ScFe₄Zn (F4̄3m); DFT (r2SCAN); on-site magnetic moment m_Sc: -0.50 μ_B; on-site magnetic moment m_Fe: 2.60 μ_B; on-site magnetic moment m_Zn: -0.13 μ_B
K₄SrPu₃O₁₂ (R3̄); r2SCAN+U; on-site magnetic moment m_Pu: 1.93 μ_B
WFeNi14 (P4/mmm); DFT (r2SCAN); on-site magnetic moment m_W: -0.03 μ_B; on-site magnetic moment m_Fe: 3.29 μ_B
SrCoSeO₆ (C2); r2SCAN+U; on-site magnetic moment m_Co: 0.89 μ_B
Rb₃MnH₆ (Fm3̄m); DFT (r2SCAN); on-site magnetic moment m_Mn: 1.70 μ_B
Zr₂MoB₆ (P6/mmm); DFT (r2SCAN); on-site magnetic moment m_Mo: 0.44 μ_B
Sc₂TiNbGe₂ (P4̄m2); DFT (r2SCAN); on-site magnetic moment m_Sc: 0.12 μ_B; on-site magnetic moment m_Nb: 0.04 μ_B
Y₆CoSe₅ (C2/m); DFT (r2SCAN); on-site magnetic moment m_Co: -0.81 μ_B